- Mg₂Sc₂SbN₅ in #2: hybrid DFT (HSE06) computed E_gap 2.91 eV
- Pr₂Ni₂Pb in #65, (010) face: RPA, on RPBE's structures E_ads(H) from the RPA -0.60 eV, RPA adsorption energy of CO -1.53 eV, E_ads(H) − E_ads(CO) (RPA) 0.93 eV
- LiBaCuS₂ in #70, (013) face: DFT (r2SCAN) VBM depth below vacuum 3.65 eV
- K₂PdC₂ in #164, (101̄0) face, slab: large: the study of adsorption in HSE06+D4 (starting from r2SCAN's structures) H adsorption energy (HSE06+D4) 0.61 eV
- MgZnP2Se6 in P21, (031) surface: r2SCAN+rVV10 surface energy σ 0.33 J/m^2
- NaLi2Mg6Ga3Te12 in P1: derived from HSE06, and from the study of doping limits (r2SCAN+rVV10, against HSE06's band edges) Fermi energy range ΔEF between the two doping limits 0.18 eV
- Ba₂Mg₄Ni₆Cu₃ in #166: DFT (r2SCAN) B0 31 GPa
- CsHf₆Te₂Se₂ in #99: r2SCAN+rVV10 crystallographic density Dx 8.91 g/cm3, energy above the convex hull of competing phases 41 meV atom⁻¹, cohesive energy 5.59 eV atom⁻¹, D(EF) 0.43 per eV per atom
- LiMg₂AlTe₄ in #121, Li-on-Mg antisite defect: r2SCAN, against HSE06's band edges acceptor level position above Ev 0.67 eV, ionization energy of the deepest defect level, measured from the nearer band edge 0.67 eV
- Heusler HoPd₂Sn: DFT (r2SCAN) (remark: 4f moments left out) net magnetic moment μ 0.00 μB per atom
- MgHg₂S₃ in #44: hybrid DFT (HSE06) computed minimum direct band gap 1.54 eV, computed band gap including spin-orbit coupling 1.53 eV
- Ba2Bi in I4/mmm: DFT (PBEsol) B0 23 GPa
- AgScInO3(OH) in P21/m: DFT (r2SCAN) electronic dielectric permittivity εel (r2SCAN meta-GGA) 4.40
- SrAl₂C₂ in #139: DFT (r2SCAN) modulus of rigidity (G) 51 GPa, Young's modulus E 131 GPa
- BiTa₇V₇ReO₄₀ in #1: r2SCANh V/N 16.1 Å³ per atom
- Fe₂TiAl in #225: DFT (r2SCAN) V/N 12.1 Å³ per atom